DFT results

amorphous InGaZnO4 (cooled at 270 K/ps), Zn atom (bonded to 4 O; 3.30 Å from the defect) at an O vacancy holding one H (charge +1; as H on metal; the missing O was bonded to 2 In and 1 Ga; nearest metals Ga at 1.9 Å, In at 2.3 Å, In at 2.6 Å, Zn at 2.8 Å and In at 3.1 Å); r²SCAN (remark: such values missed their lab check; a learned potential made the glass); ⁶⁷Zn NQCC (C_Q) 43.5 MHz; EFG asymmetry parameter η 0.83